{"formula": "Hf₄CP", "sg": "I4₁md", "xc": "r2SCAN+rVV10", "density of states within about 0.4 eV of the Fermi level [states/eV per atom]": 0.421}
{"formula": "C₆H₁₆ClIN₂Zn", "sg": "C2/c", "case": "at p = 1 GPa", "xc": "r2SCAN+D4", "computed band gap [eV]": 5.22}
{"formula": "calcium dihydride (CaH₂)", "sg": "Fm-3m", "case": "starting from the Pa-3 structure", "xc": "SevenNet-0 (machine-learned potential)", "energy relative to the rutile structure [meV/atom]": -133.3}
{"formula": "chromous sulfide (CrS)", "sg": "P6₃/mmc", "xc": "PBEsol+SOC", "remark": "not the ground state", "largest spin moment on one atom [μB]": 2.262, "largest orbital moment on one atom, in size [μB]": 0.007, "expt.": "CrS (C2/c): ordered moment 3.4 μB (for Cr, 77 K)"}